Within evGW0@r2SCAN, Al5C3N in No. 186 ((10-10) biaxial strain, ε = -3%) is found to have a computed minimum direct band gap of 2.280 eV.
Within SG4, CsRb2Bi in No. 225 is found to have a lowest ω_opt(Γ) (< 0 if imaginary) of 37.94 cm⁻¹.
LaLuS2F2 in No. 12 was studied in DFT (LDA) (remark: doubtful: it includes the strain energy of another functional's geometry), where its mixing energy relative to LaSF and LuSF in the P63/mmc structure equals 23.25 meV atom⁻¹.
Within DFT-r2SCAN, ordered Sn0.375Si0.125Ge0.5 in No. 215 is found to have a frequency of the highest optical mode at Γ in the computed cell of 349.2 cm⁻¹ and a mixing energy relative to SiGe and SnGe in the F-43m structure of 33.01 meV atom⁻¹.
LiBiS2 in No. 166 ((0001) biaxial strain, ε = +1.5%) was studied in DFT-r2SCAN, where its V/N equals 21.8 Å³/atom.
WSCl4 in P-1 (at 0.5 GPa) was studied in r2SCAN+D3(BJ), where its distance from sulfur to the furthest atom in its first coordination sphere equals 2.082 Å and its relative change in volume ΔV/V0 equals -3.963 %.
W2RuN in P-6m2 was studied in DFT-HSE06, where its V/N equals 12.3 Å³/atom.
Cu2SnSb in R3m (on the lattice of Au2SnSb) was studied in DFT-r2SCAN (remark: doubtful: a control may not isolate what it is meant to, or may not be quite as described), where its density of states within about 0.2 eV of the Fermi energy equals 0.427 states/eV per atom, its ⟨vF⟩ equals 6.926 10⁵ m/s, its intraband plasma frequency ωp (isotropic average) equals 5.098 eV, its unscreened plasma energy in the basal plane equals 5.763 eV, its unscreened plasma frequency along c equals 3.394 eV and its ρ × λ (directional average) equals 15.12 10⁻¹⁶ Ω m².
Within DFT-PBEsol, RuPdAl2 in No. 123 is found to have a density of states within about 0.4 eV of the Fermi energy of 0.263 states/eV per atom, a G_Hill of 107.7 GPa, a polycrystalline Young's modulus (Hill) of 274.0 GPa, a frequency of the highest optical mode at Γ in the computed cell of 342.9 cm⁻¹, a νH of 0.272 and a longitudinal acoustic velocity (polycrystalline average) of 6.526 km/s.
Within HISS, NbRu3 in Pmm2 is found to have a density of states within about 0.2 eV of the Fermi energy of 0.757 states/eV per atom and a ⟨vF⟩ of 4.687 10⁵ m/s.
Within r2SCAN-L, NbCuAg in P63/mmc is found to have a computed VBM–CBM gap of 0.00 eV.
Within r2SCAN+D3(BJ), Ca3MgCu2 in P4/mmm (+1% biaxial strain in the (100) plane) is found to have a V/N of 24.6 Å³/atom.
Ga2S3 in Imm2 was studied in HSE03, where its computed VBM–CBM gap equals 2.40 eV. In experiments on Ga2S3 (Cc), the band gap is 3.2 eV.
Within optB88-vdW, Y2LiSb4 in No. 115 is found to have a density of states within about 0.2 eV of the Fermi energy of 0.405 states/eV per atom.
ordered CdSe0.75S0.25 in No. 38 was studied in MACE-MPA-0 (machine-learned potential), where its mixing energy relative to CdS and CdSe in the P42/mnm structure equals 4.783 meV atom⁻¹.
ScVO4 in No. 13 (under 6 GPa) was studied in DFT-r2SCAN, where its distance from oxygen to the furthest atom in its first coordination sphere equals 1.855 Å and its relative change in volume ΔV/V0 equals -3.483 %.
Within DFT-HSE06, FeGe2 in No. 140 (uniaxial strain ε = -2.4% along [001]) (remark: doubtful; without LO-TO splitting) is found to have a highest-frequency Γ mode without LO–TO splitting of 317 cm⁻¹.
PbHg7SSe7 in No. 156 was studied in PET-MAD-S 1.6+D3(BJ) (machine-learned potential), where its V/N equals 29.9 Å³/atom.
Within TPSS, ordered Mg0.2Zn0.8O in No. 166 (remark: doubtful: it includes the strain energy of another functional's geometry) is found to have a formation enthalpy of -1.66 eV atom⁻¹.
Within PET-OMat-S (machine-learned potential), TiPtIn in No. 194 is found to have a G_Hill of 36.86 GPa, a polycrystalline Young's modulus (Hill) of 101.3 GPa, an elastic stiffness coefficient c11 of 220.4 GPa, an elastic stiffness coefficient c12 of 148.0 GPa, an elastic stiffness coefficient c13 of 68.04 GPa and an elastic stiffness coefficient c33 of 208.9 GPa.
Within GFN1-xTB (tight binding), Al2PAs in P-4m2 (at 8 GPa) is found to have a V/N of 19.6 Å³/atom.
SrCd2O3 in Immm (on the lattice of SrZn2O3) was studied in r2SCAN+D4 (remark: without LO-TO splitting), where its highest-frequency Γ mode without LO–TO splitting equals 801 cm⁻¹.
MoSi2-type Zr2Pd in No. 139 ([110], [001] shear strain component = +3%) was studied in DFT-r2SCAN, where its average distance from each atom to its closest neighbor equals 2.848 Å, its d_min(Zr–first shell) equals 2.848 Å and its distance from zirconium to the furthest atom in its first coordination sphere equals 3.702 Å.
IrAg7 in No. 225 ((001) biaxial strain, ε = -1.5%) was studied in DFT-PBEsol, where its density of states within about 0.2 eV of the Fermi energy equals 0.402 states/eV per atom, its strain energy Es equals 2.769 meV atom⁻¹ and its average in-plane stress (tensile positive) equals -1.952 GPa.